sulvanite Cu3NbTe4
functional: HSE06
calculated direct gap E_g^dir: 2.03 eV

CaMnScO4 (C2)
functional: r2SCAN+U+rVV10
net magnetic moment μ: 0.0 μ_B/atom

Na3TlCl4 (Pm-3m)
functional: r2SCAN+rVV10
average volume per atom: 26 Å^3/atom

KPt4P (C2/m)
functional: r2SCAN
formation energy per atom: -0.3 eV atom⁻¹

KAuO2 (Cmcm)
functional: r2SCAN+rVV10, harmonic
lowest optical phonon frequency ω_opt(Γ) in r2SCAN (< 0 if imaginary): 71 1/cm
r2SCAN maximum zone-center phonon frequency without the nonanalytic correction: 614 1/cm
lowest phonon frequency at cell-doubling wave vectors from r2SCAN (negative values denote imaginary modes): 18 1/cm
r2SCAN most negative phonon frequency (0 if no imaginary modes): 0 1/cm
highest r2SCAN phonon frequency: 690 1/cm
average phonon frequency (r2SCAN): 293 1/cm

Hf9Ni11 (I4/m)
functional: r2SCAN
formation energy per atom: -0.4 eV atom⁻¹

CrCu2ZnGa2 (P4/mmm)
functional: r2SCAN
crystallographic density D_x: 7.93 g/cm^3
decomposition energy (negative if stable): 57 meV per atom
atomization energy per atom: 3.14 eV atom⁻¹
Fermi-level density of states: 0.24 per eV per atom

SmRhBi (P-62m)
functional: r2SCAN
remark: 4f moments left out
net magnetic moment μ: 0.0 μ_B/atom

LiSrF3 (Pnma)
functional: r2SCAN+rVV10
net magnetic moment μ: 0.0 μ_B/atom

ZrTiC2 (R-3m)
functional: r2SCAN
formation energy per atom: -0.9 eV atom⁻¹

TlV2O5 (P4/n)
functional: HSE06
calculated direct gap E_g^dir: 3.09 eV

Sb2OS2 (Pmmn)
functional: r2SCAN+D4
formation energy per atom: -0.6 eV atom⁻¹

CsGeH3 (P21/m)
functional: r2SCAN
net magnetic moment μ: 0.0 μ_B/atom

ZnNiCr4S8 (F-43m)
functional: r2SCAN
crystallographic density D_x: 3.99 g/cm^3
decomposition energy (negative if stable): -3 meV per atom
atomization energy per atom: 4.11 eV atom⁻¹

V5Fe2B12 (Immm)
functional: PBE
maximum magnetic moment on an individual atom: 0.95 μ_B
magnetic polarization J: 0.15 T
magnitude of the spin polarization at the Fermi level: 21 %
lowest energy among non-FM spin configurations, referenced to FM: 1 meV per magnetic atom

BaCS3 (Pnma)
functional: PBE
calculated direct gap E_g^dir: 1.08 eV

CuNiO(SO4) (P-1)
functional: r2SCAN+U
formation energy per atom: -1.3 eV atom⁻¹

FeAsO4 (I41md)
functional: r2SCANh
calculated band gap: 1.7 eV

orthorhombic antiperovskite Ca3PN
functional: DD-RSH-CAM
calculated band gap: 2.4 eV

SrCaFeF6 (Imm2)
functional: PBEsol+U+V
d-projected weight at the valence-band maximum (VBM) within PBEsol+U+V: 88 %
average U value from linear response theory: 6.28 eV
mean extended Hubbard parameter V for metal–ligand pairs (linear response): 1.06 eV

BiB3O6 (C2)
functional: r2SCAN+rVV10
crystallographic density D_x: 5.18 g/cm^3
decomposition energy (negative if stable): 37 meV per atom
atomization energy per atom: 6.19 eV atom⁻¹
measured: density = 5.033 g/cm³ (α, single crystal)

KPdCrF6 (R3)
functional: r2SCAN+U
crystallographic density D_x: 3.88 g/cm^3
decomposition energy (negative if stable): 34 meV per atom

rutile NbO2
functional: r2SCAN
formation energy per atom: -2.7 eV atom⁻¹
measured: formation enthalpy = -797 kJ/mol (rutile type)

Mn2CrCl6 (Pnnm)
functional: PBE, unrelaxed
mean altermagnetic splitting ⟨ΔE⟩ (GGA-PBE): 0.054 eV
PBE maximum altermagnetic splitting ΔE_max: 0.28 eV
highest magnetic moment on any atomic site at the PBE level: 4.27 μ_B

CoCu2Ga6 (Immm)
functional: r2SCAN
crystallographic density D_x: 7.23 g/cm^3
decomposition energy (negative if stable): 28 meV per atom
atomization energy per atom: 3.40 eV atom⁻¹
Fermi-level density of states: 0.36 per eV per atom

Tm2PtGe6 (Amm2)
functional: r2SCAN
formation energy per atom: -0.5 eV atom⁻¹

Ag2PbCdS4 (Pc)
functional: HSE06
calculated band gap: 0.6 eV

MnAu3 (P63/mmc)
functional: r2SCAN
calculated band gap: 0.0 eV

PtBr4 (C2/c)
functional: HSE06
calculated band gap: 1.8 eV

MnNbS3 (R32)
functional: HSE06+D3
calculated direct gap E_g^dir: 0.85 eV
crystallographic density D_x: 4.38 g/cm^3

Cs2Cr2Cl5F (Cc)
functional: r2SCAN+U
net magnetic moment μ: 0.0 μ_B/atom

Mg3Pt4Zn (P4/mmm)
functional: r2SCAN
net magnetic moment μ: 0.0 μ_B/atom